Computed values

the gas-phase protolysis WOCl4 + HCOOH → WO(HCOO)Cl3 + HCl by r2SCAN-D4//ωB97X-D3(BJ) (remark: the same calculation in ωB97M-V missed its lab check on activation energies; the saddle lies below the separated products) → activation enthalpy at 298 K (from separated reactants, singlet path) -9.6 kJ/mol
CH3N(CH3)CHC adsorbed on Al/Ni-terminated NiAl(110) by RPBE//rev-vdW-DF2 (remark: the same calculation in rev-vdW-DF2 missed its lab check) → formation energy (against CH4(g), NH3(g) and H2(g)) 5.90 eV
hydroxyl-covered monoclinic HfO2(-111) with OH densities of 2.3 nm⁻² (terminal) and 2.3 nm⁻² (bridging), F atom (bonded to Hf of the surface) of reacted XeF2 (split into Xe (on Hf) and 2 × F (on Hf)), adsorbed at a surface density of 0.76 × 10¹⁴ per cm² by HSE06 ΔSCF on r2SCAN+rVV10 geometries (remark: its lab check passed, but had no case like this; other products may be lower) → core-level F 1s binding energy (from the vacuum level of the adsorbate-free surface, calibrated to one measured line) 688.61 eV
amorphous InGaZnO4 of low density (5.24 g/cm³), O atom (bonded to 1 In, 2 Ga and 1 Zn at 1.93 to 2.27 Å), defect-free, quenched sample 3 by HSE06 on r2SCAN geometries (remark: such values missed their lab check; a learned potential made the glass) → quadrupole coupling C_Q of ¹⁷O 0.98 MHz
bare TiN(100), surface Ti atom (bonded to 5 N, and to F of the adsorbate; 0.1 Å below the adsorbate-free surface's top heavy atom) beside reacted hexafluoroacetylacetone (enol) (split into C5H2F5O2 (on Ti) and F (on Ti)), coverage 0.86 per nm² by r2SCAN ΔSCF on r2SCAN+rVV10 geometries (remark: its lab check passed, but had no case like this; other products may be lower) → core-level Ti 2p3/2 binding-energy shift (relative to the substrate's own line) 0.14 eV, initial-state part of the Ti 2p3/2 shift (relative to the substrate's own line) 0.22 eV, final-state (screening) part of the Ti 2p3/2 shift (relative to the substrate's own line) -0.08 eV
zinc-blende SiGe in F-43m, B on Si's site next to a vacancy of Si, an ordered alloy, charge -1, spin 1, about Cs symmetry, nucleus: Si with 4 Ge at 2.40 to 2.43 Å, 5.74 Å from the atom with the most spin, mean of 2 alike by DD-PBE0 on HSE06 geometries (remark: the isotropic part lacks core polarization) → isotropic ²⁹Si hyperfine coupling a -12.2 MHz, axial ²⁹Si hyperfine coupling b (A∥ = a + 2b) -3.11 MHz
a C dangling bond (backed by three Si) near the interface of SiO2 on the polar faces of 4H-SiC, 0.8 Å into the 4H-SiC from interface 2, the C face, (000-1), of 4H-SiC against SiO2, total charge -1, reaction: C-H + H in a bond of the channel → bare C + H2 by HSE06 (remark: one path at one site in one model; this method missed its lab check) → forward barrier 1.15 eV, reverse barrier 0.90 eV, reaction energy (final less initial state) 0.24 eV
diamond cubic Si in Fd-3m, Er_Si, q = -1, Er displaced from the lattice site after relaxation by r2SCAN + T-matrix (remark: not checked against measurements; rough, as an atom is too loosely held to be harmonic) → resonant phonon-scattering frequency 0.98 THz
electron-induced dipolar dissociation of gaseous HfF(NH2) into HfF⁺ and NH2⁻ by B2GP-PLYP-D3(BJ)//ωB97X-D3(BJ) (remark: not checked against measurements; the spin-orbit correction may lower a closed shell slightly too much) → thermochemical threshold energy at 0 K 10.94 eV
a shorted capacitor of polar (Pca21) Hf0.5Zr0.5O2 (001) between Mo(110) electrodes, 8 cation planes thick, ordered alloy, bcc Mo strained to fit the film, abrupt single-domain model, polarization counted from cubic fluorite, with 1 O removed for each outermost cation at its top interface, polarized away from the top interface by PBEsol with a finer k-mesh on r2SCAN+rVV10 geometries (remark: the same calculation in HSE06 missed its lab check) → electron barrier (interface that the polarization points away from) 1.17 eV, electron barrier (interface that the polarization points toward) 1.32 eV, hole barrier (interface that the polarization points away from) 2.87 eV, hole barrier (interface that the polarization points toward) 2.72 eV
reaction Al(C2H5)(acac)* → Al(acac)* + C2H5* on Al-terminated RuAl(100), acac: acetylacetonate by RPBE//rev-vdW-DF2 (remark: this method puts whole depositions too far uphill) → reaction energy (each species adsorbed separately) 0.71 eV
SiO2 on (110) silicon, Si dangling bond (backed by three Si, a centre of the Pb family) near the interface, 0.7 Å into the Si from interface 2, total charge 0, reaction: Si• + H2O → Si-OH + H by RPBE (remark: one path at one site in one model; the bonds that change differ from those named; the released atom ends up bonded, not free; the products have a lower arrangement; not checked against measurements) → energy of the final state relative to the neutral dangling bond alone and H2O in the gas 1.21 eV
sinoite (Si2N2O), Al_Si-v_N pair, charge +1, spin 1/2, about C1 symmetry, nucleus: Si with 1 O at 1.62 Å and 3 N at 1.71 to 1.75 Å, 2.89 Å from the atom with the most spin by r2SCAN on HSE06 geometries (remark: this charge is never the stable one; not fully relaxed; the isotropic part lacks core polarization) → isotropic ²⁹Si hyperfine coupling a -14.1 MHz, axial ²⁹Si hyperfine coupling b (A∥ = a + 2b) -1.34 MHz
dimethylaluminum chloride on clean Ru(0001), coverage 0.99 per nm², reacted: split into AlCH3 (on Ru), CH3 (on Ru) and Cl (on Ru), 1 Al-C and 1 Al-Cl bonds opened by vdW-DF2 (remark: the same calculation in r2SCAN+rVV10 missed its lab check; counts from the monomer, though the vapour can be largely dimers; other products may be lower) → reactive adsorption energy from the gas (negative if exothermic) -1.35 eV
the gas-phase reaction Al(N(CH3)2)2(acac) → Al(N(CH3)2)2(CH3) + CH3C(O)CHCO, acac: acetylacetonate by PBE0-D3(BJ) (remark: not checked against measurements) → reaction enthalpy at 298 K 336.9 kJ/mol, reaction entropy at 298 K and 1 bar 223 J/(mol K)
gaseous WO, name: tungsten monoxide by B2GP-PLYP-D3(BJ)//ωB97X-D3(BJ) (remark: not checked against measurements; includes a large, rough spin-orbit shift; spin-contaminated) → anion vertical detachment energy 0.93 eV
pristine iridium (111) substrate, surface Ir atom (bonded to 9 Ir, and to Al of the adsorbate; level with the adsorbate-free surface's top heavy atom) beside intact adsorbed AlCl3, adsorbed at a surface density of 0.98 × 10¹⁴ per cm² by RPBE ΔSCF on r2SCAN+rVV10 geometries (remark: its lab check passed, but had no case like this) → core-level Ir 4f7/2 binding energy (from the Fermi level, calibrated to one measured line) 60.33 eV, core-level Ir 4f7/2 binding-energy shift (relative to the substrate's own line) -0.47 eV
C15 Cu2Mg, after r2SCAN structural relaxation by LAK → ballistic conductance per area (across the (001) plane) 0.940 ×10¹⁵ S/m², ballistic conductance per area (across the (110) plane) 0.984 ×10¹⁵ S/m², ballistic conductance per area (across the (111) plane) 0.925 ×10¹⁵ S/m²
vitreous SiO2, one Ar atom, diffusion bottleneck of a single cell, in an Si9O9 ring, centered 2.18 Å from the closest atom of the guest-free glass, closest contact d(Ar–O) = 2.61 Å by PBE0-D3(BJ) on r2SCAN+rVV10 geometries (remark: not checked against measurements; a learned potential made the glass) → barrier to permeation (highest point of the easiest path through the glass, relative to the free gas) 1.20 eV, barrier to diffusion (highest point of the easiest path through the glass, relative to the lowest site) 1.48 eV
pristine molybdenum (110) substrate, C atom (in CO; bonded to O, and to 3 Mo of the surface) of the adsorbed product of the step Mo(CO)6 → Mo(CO)5* + CO*, adsorbed at a surface density of 0.89 × 10¹⁴ per cm² by r2SCAN+rVV10 (remark: the product may have lower forms) → bond length C-O 1.27 Å, shortest bond length C-Mo (to the surface) 1.97 Å, longest bond length C-Mo (to the surface) 2.34 Å, height above the adsorbate-free surface's top heavy atom 1.4 Å
antiparallel bilayer of SnS2 on HfS2 midway between AbC AcB and AbC BaC stacking, stacking listed bottom to top, anions in uppercase, layers strained to a common in-plane lattice constant by rev-vdW-DF2 (remark: not checked against measurements; sensitive to the choice of valence shells) → energy relative to AbC AcB stacking 19.43 meV per unit cell, interlayer spacing between the facing atomic planes 3.097 Å
amorphous 4:1:1 indium-gallium-zinc oxide, O atom (bonded to 1 In, 2 Ga and 1 Zn at 1.87 to 2.23 Å), undefected host, quenched structure no. 1 by r2SCAN (remark: such values missed their lab check; a learned potential made the glass) → quadrupole coupling C_Q of ¹⁷O 3.25 MHz, field-gradient asymmetry η 0.75
gaseous C2F5CH2OH, name: 2,2,3,3,3-pentafluoro-1-propanol by PBE0-D3(BJ)//ωB97X-D3(BJ) (remark: not checked against measurements) → adiabatic electron affinity (the anion is in loosely held pieces) 0.39 eV, anion vertical detachment energy (the anion is in loosely held pieces) 4.37 eV
α-BeO, Ge_Be, neutral defect, directionally averaged by r2SCAN + T-matrix and Boltzmann transport (remark: this method missed its lab check) → threshold defect concentration (lowering the lattice thermal conductivity at 300 K by 10%) 3.8e+18 cm⁻³, threshold defect concentration (lowering the lattice thermal conductivity at 300 K by 50%) 4.6e+19 cm⁻³